First-principles data

nickel aluminum boride (NiAl2B6) (#12) / PW91 / density of electronic states g(E) within roughly 0.2 eV on either side of the Fermi level 0.220 states/eV per atom
strontium lead ruthenium oxide (SrPbRu2O6) (#121), under biaxial strain of +1% in the (110) plane / DFT (PBEsol) / density of electronic states g(E) within roughly 0.2 eV on either side of the Fermi level 0.547 states/eV per atom / electron spin polarization in an energy window around EF -24.91 % / largest atomic spin magnetic moment 0.829 μ_B / strain energy per atom 2.275 meV atom⁻¹ / mean in-plane normal stress in the tension-positive convention 3.230 GPa
dhcp Al, [1-100]–[11-20] shear strain: +2.25% / DFT (PBE) / density of electronic states g(E) within roughly 0.2 eV on either side of the Fermi level 0.408 states/eV per atom / Fermi-surface average of vF 12.96 10⁵ m/s / strain energy per atom 0.634 meV atom⁻¹ / shear stress component 0.580 GPa
antifluorite Mg2Pb, [001] axis strained uniaxially by -1.5% / WC+SOC / density of electronic states g(E) within roughly 0.2 eV on either side of the Fermi level 0.146 states/eV per atom
Ca3In intermetallic (#225) / DFT-LDA / density of electronic states g(E) within roughly 0.2 eV on either side of the Fermi level 0.701 states/eV per atom / Fermi-surface average of vF 3.823 10⁵ m/s
Pt4SiGe3 (Pm) / WC / density of electronic states g(E) within roughly 0.2 eV on either side of the Fermi level 0.254 states/eV per atom
bcc Au / WC / density of electronic states g(E) within roughly 0.2 eV on either side of the Fermi level 0.298 states/eV per atom / Fermi-surface average of vF 13.54 10⁵ m/s
CoPtCu intermetallic (#107) / DFT (PBEsol) / density of electronic states g(E) within roughly 0.2 eV on either side of the Fermi level 0.919 states/eV per atom / Fermi-surface average of vF 3.295 10⁵ m/s / electron spin polarization in an energy window around EF -62.06 % / largest atomic spin magnetic moment 1.923 μ_B
Al4As3N (#215) / optB86b-vdW (remark: doubtful) / density of electronic states g(E) within roughly 0.2 eV on either side of the Fermi level 0.034 states/eV per atom
zirconium molybdenum carbide (ZrMoC2) (#166), [0001] axis strained uniaxially by -2.4% / DFT-LDA / density of electronic states g(E) within roughly 0.2 eV on either side of the Fermi level 0.336 states/eV per atom / Fermi-surface average of vF 4.968 10⁵ m/s / strain energy per atom 9.250 meV atom⁻¹ / uniaxial tensile stress (negative in compression) -11.16 GPa
NbNiSi4 (F222), at 8 GPa / DFT-LDA / density of electronic states g(E) within roughly 0.2 eV on either side of the Fermi level 0.678 states/eV per atom
Ge2Pb5C (#6) / DFT (PBE) / density of electronic states g(E) within roughly 0.2 eV on either side of the Fermi level 0.410 states/eV per atom
Ru3Ir2Co intermetallic (#12), under biaxial strain of -0.5% in the (100) plane / DFT-LDA / density of electronic states g(E) within roughly 0.2 eV on either side of the Fermi level 1.028 states/eV per atom / largest atomic spin magnetic moment 0.003 μ_B
CuPTe2 (R3m), at 4 GPa / WC (remark: doubtful: it relaxed to a cell whose proportions differ from the given one's by over 8%) / density of electronic states g(E) within roughly 0.2 eV on either side of the Fermi level 0.492 states/eV per atom / Fermi-surface average of vF 7.699 10⁵ m/s
zirconium nitride (ZrN) (#194), under biaxial strain of +0.75% in the (10-10) plane / revPBE / density of electronic states g(E) within roughly 0.2 eV on either side of the Fermi level 0.285 states/eV per atom
Ir4SiGe3 (#146) / vdW-DF-cx (remark: doubtful) / density of electronic states g(E) within roughly 0.2 eV on either side of the Fermi level 0.125 states/eV per atom